Q: What does ωB97X-D3(BJ) give for gaseous OsMe3 (name: trimethylosmium)?
A: The Hirshfeld partial charge on osmium is 0.30 e, the Hirshfeld charge q(CH3) of each methyl ligand is -0.10 e, the Hirshfeld spin density on Os is 0.98 and the Hirshfeld spin density on each methyl ligand is 0.01.

Task: estimate the r2SCAN+rVV10 result for polar orthorhombic (Pca21) Hf0.5Zr0.5O2 with Al on 6.25% of the cation sites, Y on 6.25% of the cation sites and compensating vacancies on 3.12% of the O sites (stress-free, one quasi-random Hf14Zr14Al2Y2O62 cell).
Answer: V per cation 33.44 Å^3 and mean polar displacement of the anions from their fluorite sites 0.235 Å

Q: What does DD-r2SCAN give for interstitial Co in monoclinic HfO2 (P21/c) (net spin 1 μB at charge +2 and 2 μB at charge +1) (remark: a lower electronic state was found; the host also self-traps holes; such barriers missed their lab check, and real ones can be far lower)?
A: The E_b,p (classical, CC diagram, q = +1 before capture) is 0.98 eV and the nonradiative hole capture barrier in the Marcus approximation, charge state +1 before capture is 0.85 eV.

Task: estimate the HSE06 ΔSCF result for a Ga atom (bonded to 4 O at 1.86 to 1.93 Å and 1 F at 1.91 Å; bonded to the added F; 0.8 Å into the amorphous InGaZnO4 from the interface) at an O vacancy with added F (charge +1; 2.3 Å into the amorphous InGaZnO4 from the interface) in a stack of amorphous Al2O3/amorphous InGaZnO4 heterostructure (remark: atoms' shifts narrowly missed their lab check; one small model of the interface).
Answer: Ga 2p CLS vs. mean BE inside defect-free a-InGaZnO4 0.53 eV

Task: estimate the r²SCAN result for a Zn atom (bonded to 5 O; to 4 O without the defect; 3.79 Å from the defect) at an O vacancy (charge 0; the missing O was bonded to 3 In and 1 Zn; nearest metals Zn at 1.7 Å, In at 2.1 Å, In at 2.1 Å, In at 2.6 Å and In at 3.5 Å) in amorphous oxide with a metal composition of In:Ga:Zn = 2:1:1 (remark: such values missed their lab check; a learned potential made the glass).
Answer: ⁶⁷Zn quadrupole coupling constant (C_Q) 17.2 MHz and quadrupolar asymmetry parameter η_Q 0.88

Q: What does GGA-PBEsol give for the Ru adatom on Ru/Si-terminated CsCl-type RuSi(110) (ideal cut) (remark: not checked against measurements; its lowest form is Ru on Si's site plus Si adatom; uses lower magnetic states in which it wasn't relaxed)?
A: The effective formation energy E_f,eff at T = 300 °C, referenced to the stoichiometric bulk is 2.97 eV.

Task: estimate the optB88-vdW on rev-vdW-DF2 geometries result for an ordered monolayer of the amine C12H27N (R-NH2 → RNH2*, R = dodecyl) on bare W(110) substrate (remark: not checked against measurements; a small difference, which magnifies errors).
Answer: differential reaction energy per molecule from 3.54 to 4.04 molecules/nm² (negative = favorable) -2.0 eV and differential reaction energy per molecule from 4.04 to 4.72 molecules/nm² (negative = favorable) -2.3 eV

Task: estimate the r2SCAN+rVV10 result for the reaction O-[C3H9Si]* + AlMe2(OiPr) → O-AlMe(OiPr)* + [C3H9Si]Me (AlMe2(OiPr) = isopropoxodimethylaluminium) at a full inhibitor layer of (dimethylamino)trimethylsilane (bound by SiMe3(NMe2) + H* → SiC3H9* + C2H7N; 2.8 per nm²) on amorphous SiO2 surface with an OH density of 4.1 nm⁻² (1.45 nm² supercell) (remark: not checked against measurements; one patch of a glass that a learned potential made; the slab has a lower form).
Answer: apparent barrier (transition state vs. separated reactants) 0.96 eV, E_TS − E_IS, with the adsorbed state as initial state (IS) 1.63 eV, reaction energy from the separated reactants to the adsorbed products -1.01 eV and reaction energy between isolated reactants and isolated products -0.54 eV

Task: estimate the r2SCAN with a full core hole result for an O atom (neighbours Ga at 1.85 Å (which has 4 O), Ga at 1.85 Å (4 O), Zn at 2.02 Å (3 O); 3.46 Å from the defect) at an O vacancy (charge 0; the missing O was bonded to 1 Ga and 2 Zn; nearest metals Ga at 1.5 Å, Zn at 1.6 Å, Zn at 2.6 Å, Ga at 2.9 Å and Zn at 3.7 Å) in amorphous oxide with a metal composition of In:Ga:Zn = 1:3:6 (broadened by 1 eV, energy scale aligned to the experimental peak of ZnO) (remark: such values missed their lab check; a learned potential made the glass; includes a lasting rearrangement of the glass).
Answer: O K-edge absorption onset at a cross section of 0.25 Mb 532.32 eV, intensity-weighted mean energy of the O K-edge absorption (528–548 eV) 538.79 eV, O K-edge XANES peak energy (peak 1 of 4) 534.5 eV, O K-edge photoabsorption peak location (no. 2 of 4) 537.4 eV, O K-edge XANES peak position (peak 3 of 4) 542.7 eV and energy of the 4th of 4 peaks in the oxygen K-edge X-ray absorption spectrum 547.2 eV

Task: estimate the RPBE ΔSCF on r2SCAN+rVV10 geometries result for an N atom (in C6H19N2Si, which has no bond to the surface; bonded to H, 2 C and Si; donating an H bond to O) of reacted SiMe2(NMe2)2 (turned into C6H19N2Si (with H from the slab, with no bond to the surface)) on TiN(111) covered by 2/3 ML O + 1/3 ML OH, both on the N sites that continue the bulk lattice (coverage 1.08 × 10¹⁴ cm⁻²) (remark: its lab check passed, but had no case like this; an idealized termination; other products may be lower; the hole is probably overscreened in this small cell; a charge-transfer final state, so the main line may lie higher).
Answer: N 1s BE (vs. E_F, one-point calibration to experiment) 401.93 eV and E_B(N 1s) − E_B(substrate N 1s) 4.71 eV

Task: estimate the ωB97X-D3(BJ) result for gaseous BFI⁺ (singlet, cation of: fluoroiodoboron).
Answer: ZPVE 0.180 eV

Q: What does LDA give for the antiparallel HfSe2 (top)/ZrSe2 (bottom) bilayer during a lateral shift from AbC AcB to AbC BaC stacking (stacking notation starts at the bottom, capitals mark anions, common in-plane lattice imposed on the layers) (remark: not checked against measurements)?
A: The lattice parameter a is 3.691 Å.

Task: estimate the transition-state theory on HSE06-D3(BJ)//r2SCAN+rVV10 result for the reaction CHO2* + H2 → HCOOH + H* at a full inhibitor layer of HCOOH (bound by HCOOH + NH2* → CHO2* + NH3; 4.3 per nm²) on a-Si3N4 surface bearing 4.3 NH2 groups and 4.3 NH groups per nm² (cell footprint 1.16 nm², gas pressure set to 10 Pa) (remark: r2SCAN+rVV10 missed its lab check on layers' densities and losses; its edge-sharing tetrahedra may be unusually reactive; one patch of a glass that a learned potential made; the slab has a lower form).
Answer: Arrhenius activation energy of the reaction from the adsorbed state at 250 °C 1.98 eV, log k (base 10, k in s⁻¹) for the surface reaction from the adsorbed state at 250 °C -8.6, common logarithm of the rate coefficient for the reverse process (per second) at 250 °C 2.3 and log10 of the reactive sticking probability at 250 °C -21.4

Q: What does HSE06 on r2SCAN geometries give for a Ga atom (bonded to 4 O; 3.57 Å from the defect) at an O vacancy holding two H (charge 0; as two H on metals; the missing O was bonded to 2 In, 1 Ga and 1 Zn; nearest metals Ga at 2.1 Å, In at 2.2 Å, Zn at 2.3 Å, In at 2.5 Å and Zn at 3.2 Å) in InGaZnO4 (amorphous) (remark: such values missed their lab check; a learned potential made the glass)?
A: The ⁷¹Ga quadrupole coupling C_Q (eQV_zz/h) is -23.0 MHz.

Q: What does RPBE//r2SCAN+rVV10 give for the etch step *MoBr + *Br → MoBr2(g) (the Mo is an adatom, and takes Br from the terrace) on (110) surface of molybdenum carrying 0.9 Br per nm² on the terrace (1.12 nm² surface cell) (remark: not checked against measurements; the initial surface has a lower form; the open-shell product is less sure)?
A: The ΔE_rxn including desorption of the products is 4.47 eV.

Q: What does DD-PBE0 give for interstitial H in amorphous In-Ga-Zn-O with an In:Ga:Zn atomic ratio of 2:2:1 (structure 2, 168 atoms per cell) (remark: a learned potential made the glass; the activation energy is too high, to judge by measurements)?
A: The macroscopic migration barrier, highest saddle on the easiest long-range path minus deepest-site energy, q = +1 is 1.63 eV.